DFT results

1. LaZnGaO4 (space group I-4): r2SCAN meta-GGA ΔH_f -2.45 eV atom⁻¹
2. Sr3Ge3H2 (space group C2/m): r²SCAN+rVV10, from the Fermi surface mean free-carrier plasma frequency ω_pl 1.89 eV
3. Rb3MoN3 (space group C2/m): r2SCAN meta-GGA net spin moment 0.00 Bohr magnetons per atom
4. chalcopyrite zinc silicon arsenide: r²SCAN with spin-orbit coupling Rashba coupling strength α_R at the bottom of the conduction band in r2SCAN 0.04 eV Å, valley splitting energy at the top of the valence band with the r2SCAN meta-GGA 0.000 meV